formula & symmetry & case & theory & remark & result \\
\hline
TaV$_2$Mo$_5$ & I4/mmm, #139 & on the lattice of TaNb2Mo5 & HSE06 hybrid DFT & without LO-TO splitting & highest phonon wavenumber at q = 0 (without LO–TO splitting) 298 1/cm \\
PbZn$_4$S$_3$Se$_2$ & C2/m, #12 & - & PET-MAD-S 1.6 (machine-learned potential) & - & arithmetic mean of the Voigt and Reuss shear moduli 25.69 GPa; VRH Young's modulus 67.05 GPa; ν$_{VRH}$ 0.305; isotropic aggregate V$_P$ 3.889 km s⁻¹; transverse wave speed c$_T$ in a polycrystalline solid 2.061 km s⁻¹; Debye characteristic temperature from elastic data 253.3 K \\
YNiHgSi$_2$ & I$\bar{4}$m2, #119 & - & HSE06 hybrid DFT & - & bulk modulus B$_0$ 118 GPa \\
SrScPt$_2$Zn & I$\bar{4}$m2, #119 & - & SevenNet-0 (machine-learned potential) & - & C$_{44}$ 23.17 GPa; ν$_{VRH}$ 0.396; isotropic aggregate V$_P$ 3.440 km s⁻¹; transverse wave speed c$_T$ in a polycrystalline solid 1.426 km s⁻¹; Debye characteristic temperature from elastic data 172.5 K \\
Ga7P2As5 & R3m & - & r2SCAN meta-GGA & - & cell volume per atom 22.0 Å³/atom \\
tetragonal FeZr$_2$ & - & - & HSE06 hybrid DFT & - & DOS within ~0.4 eV of E$_F$ 0.676 states/eV per atom \\
La$_2$Rh & R$\bar{3}$m, #166 & -0.8% biaxial strain in the (0001) plane & r2SCAN meta-GGA & - & minimum optical phonon frequency ω$_{min}$ at the Γ point (imaginary modes negative) 61.22 1/cm \\
BeHgMnSe$_3$ & Imm2, #44 & - & PET-OMat-S (machine-learned potential) & not the ground state & cell volume per atom 24.1 Å³/atom \\
Ag$_2$ZnGa$_2$ & P$\bar{3}$m1, #164 & - & DFT-LDA & - & DOS within ~0.2 eV of E$_F$ 0.212 states/eV per atom \\
Zr2As2O & C2/m & - & LAK & doubtful: it includes the strain energy of another functional's geometry & formation energy -1.71 eV/atom \\
GaAlNAs & P3m1, #156 & - & HSE06 hybrid DFT & - & cell volume per atom 16.2 Å³/atom \\
Li$_3$Cl$_2$At & Imm2, #44 & -2.4% biaxial strain in the (001) plane & HSE06 hybrid DFT & - & cell volume per atom 24.7 Å³/atom \\
HgSn$_3$Te$_3$Se & Amm2, #38 & - & r2SCAN meta-GGA & - & DOS within ~0.2 eV of E$_F$ 0.058 states/eV per atom \\
Cs2PbClI3Br2 & Fmm2 & - & r2SCAN+rVV10 & - & cell volume per atom 39.6 Å³/atom \\
GaInN$_2$ & Pmn2$_1$, #31 & - & PET-MAD-S 1.6 (machine-learned potential) & - & cell volume per atom 13.3 Å³/atom \\
ZrPt$_5$As & P4/mmm, #123 & - & PET-OMat-S (machine-learned potential) & - & minimum optical phonon frequency ω$_{min}$ at the Γ point (imaginary modes negative) 73.31 1/cm \\